DFT results

| Formula | Symmetry | Method | Remark | Magnetization M [μ_B/atom] |
|---|---|---|---|---|
| orthorhombic Rh2Bi | Pnma | r²SCAN+rVV10 | - | 0.00 |
| PdPt3Sc4O14 | Pmna | r²SCAN | - | 0.00 |
| Mg6O5(O2) | P-3m1 | r²SCAN | - | 0.00 |
| orthorhombic CaIrAl2 | Cmcm | r²SCAN | - | 0.00 |
| beta-ThCl4 | - | r²SCAN | - | 0.00 |
| tetragonal Ba(O2)4 | I4/m | r²SCAN | - | 0.00 |
| monoclinic Rb2Zn2O3 | P2_1/m | HSE06 | - | 0.00 |
| WMo2GaB3 | Cmcm | r²SCAN | - | 0.00 |
| tetragonal Dy2Ge2O7 | P4_12_12 | PBEsol | 4f moments left out | 0.00 |
| Y2MgHfTe6 | P-31m | r²SCAN+rVV10 | - | 0.00 |
| tetragonal SrNiSi4O10 | P4/ncc | HSE06 | - | 0.12 |
| tetragonal BeB2C2 | I-42d | r²SCAN | - | 0.00 |
| monoclinic EuAg12Cd11Ga12Te36 | Cm | r²SCAN+rVV10 | the magnetic order is undecided | 0.10 |
| monoclinic Pb2Ti5O12 | P2_1/m | r²SCAN+U+rVV10 | - | 0.00 |
| tetragonal WSiO5 | P4/n | r²SCAN+U+rVV10 | - | 0.00 |
| Ba2Pr2Bi3 | R-3m | r²SCAN+rVV10 | 4f moments left out; the magnetic order is undecided | 0.14 |